- GaVO<sub>4</sub> in Cmcm, #63, under uniaxial strain of -0.75% in the [100] direction: PBEsol energy relative to the unstrained structure 0.422 meV per atom, σ (uniaxial, tension positive) -1.476 GPa
- CaEu<sub>2</sub>Al<sub>6</sub>Ge<sub>6</sub> in P-31m, #162, -4.5% isotropic strain within the (0001) plane: MACE-MPA-0 (machine-learned potential) energy relative to the unstrained structure 28.64 meV per atom, average in-plane normal stress (+ tensile, − compressive) -4.951 GPa
- ScBi<sub>2</sub>SeS<sub>3</sub>Cl in Cm, #8, under biaxial strain of +1.5% in the (001) plane, other dimensions fixed: r²SCAN energy relative to the unstrained structure 3.642 meV per atom, average in-plane normal stress (+ tensile, − compressive) 1.615 GPa
- Al<sub>4</sub>InP<sub>2</sub>Sb<sub>3</sub> in Imm2, #44, under uniaxial strain of +1.5% in the [001] direction: vdW-DF2 energy relative to the unstrained structure 1.142 meV per atom, σ (uniaxial, tension positive) 0.861 GPa
- HfTaV<sub>2</sub>C<sub>4</sub> in C2/m, #12, under uniaxial strain of +3% in the [100] direction: r²SCAN energy relative to the unstrained structure 13.88 meV per atom, σ (uniaxial, tension positive) 14.49 GPa
- Y<sub>6</sub>WO<sub>12</sub> in R-3, #148, under uniaxial strain of +1% in the [0001] direction: MACE-MPA-0 (machine-learned potential) energy relative to the unstrained structure 0.835 meV per atom, σ (uniaxial, tension positive) 1.889 GPa
- Hf<sub>2</sub>InC MAX phase in P6<sub>3</sub>/mmc, #194, uniaxially strained by -3% along [1-100], zero transverse strain: MACE-MPA-0 (machine-learned potential) energy relative to the unstrained structure 13.85 meV per atom, σ (uniaxial, tension positive) -8.630 GPa
- ZnGa<sub>2</sub>O<sub>4</sub> spinel, +1% isotropic strain within the (001) plane: PET-OMAD-S (machine-learned potential) energy relative to the unstrained structure 1.474 meV per atom, average in-plane normal stress (+ tensile, − compressive) 2.220 GPa
- CdHg<sub>3</sub>Mg<sub>4</sub>S<sub>2</sub>Se<sub>6</sub> in Cm, #8, under uniaxial strain of -1% in the [010] direction: PET-MAD-S 1.6 (machine-learned potential) energy relative to the unstrained structure 0.383 meV per atom, σ (uniaxial, tension positive) -0.450 GPa
- CaO, -3.6% isotropic strain within the (110) plane: MACE-MPA-0 (machine-learned potential) energy relative to the unstrained structure 28.35 meV per atom, average in-plane normal stress (+ tensile, − compressive) -9.437 GPa
- orthorhombic LaTiO<sub>3</sub>, under +6.75% shear between [010] and [001]: MACE-MPA-0 (machine-learned potential) energy relative to the unstrained structure 11.37 meV per atom, τ<sub>shear</sub> 4.281 GPa
- Sc<sub>2</sub>FeCo<sub>3</sub> in R-3m, #166, +1.6% isotropic strain within the (0001) plane: PBEsol energy relative to the unstrained structure 4.110 meV per atom, average in-plane normal stress (+ tensile, − compressive) 3.559 GPa
- Co4Ni in Immm, +2% biaxial strain in the (100) plane, other dimensions held: EAM (force field) energy relative to the unstrained structure 14.41 meV per atom, average in-plane normal stress (+ tensile, − compressive) 9.783 GPa
- Hg<sub>2</sub>Zn<sub>3</sub>S<sub>2</sub>Te<sub>3</sub> in R3m, #160, under uniaxial strain of +1.5% in the [1-100] direction: PBEsol energy relative to the unstrained structure 0.671 meV per atom, σ (uniaxial, tension positive) 0.669 GPa
- AuCl<sub>3</sub> in P2<sub>1</sub>/c, #14, +2% isotropic strain within the (001) plane: rev-vdW-DF2 energy relative to the unstrained structure 0.509 meV per atom, average in-plane normal stress (+ tensile, − compressive) 0.244 GPa
- GeAs2Te4 in R-3m, +1% uniaxial strain along [11-20]: rev-vdW-DF2 energy relative to the unstrained structure 0.582 meV per atom, σ (uniaxial, tension positive) 0.680 GPa
- LaYbH2O4 in Pm, -0.8% biaxial strain in the (100) plane: PET-OMat-S (machine-learned potential) energy relative to the unstrained structure 0.731 meV per atom, average in-plane normal stress (+ tensile, − compressive) -1.219 GPa
- C2Cl4N3P in Cmcm, +1.5% biaxial strain in the (010) plane: r2SCAN+D3(BJ) energy relative to the unstrained structure 0.498 meV per atom, average in-plane normal stress (+ tensile, − compressive) 0.253 GPa
- LaBiS in P4/nmm, #129, -1.6% isotropic strain within the (001) plane: r²SCAN energy relative to the unstrained structure 8.792 meV per atom, average in-plane normal stress (+ tensile, − compressive) -3.143 GPa
- In5GaP4Sb2 in Pmm2, -0.8% biaxial strain in the (010) plane: PBEsol energy relative to the unstrained structure 1.274 meV per atom, average in-plane normal stress (+ tensile, − compressive) -0.913 GPa
- Ag<sub>2</sub>SnSe<sub>3</sub> in Cmc2<sub>1</sub>, #36, -3% isotropic strain within the (001) plane: PET-OMAD-S (machine-learned potential) energy relative to the unstrained structure 9.839 meV per atom, average in-plane normal stress (+ tensile, − compressive) -1.956 GPa
- TiWAlC in P-6m2, #187, under uniaxial strain of -1% in the [1-100] direction: PET-MAD-S 1.6 (machine-learned potential) energy relative to the unstrained structure 1.218 meV per atom, σ (uniaxial, tension positive) -2.877 GPa
- Sr<sub>4</sub>Au<sub>3</sub>Sb in I4/mmm, #139, +2% isotropic strain within the (001) plane: PET-OMAD-S (machine-learned potential) energy relative to the unstrained structure 5.443 meV per atom, average in-plane normal stress (+ tensile, − compressive) 1.553 GPa
- Rb<sub>2</sub>GeClBr<sub>5</sub> in I4mm, #107, under biaxial strain of +2.4% in the (001) plane, other dimensions fixed: PET-MAD-S 1.6 (machine-learned potential) energy relative to the unstrained structure 2.991 meV per atom, average in-plane normal stress (+ tensile, − compressive) 0.594 GPa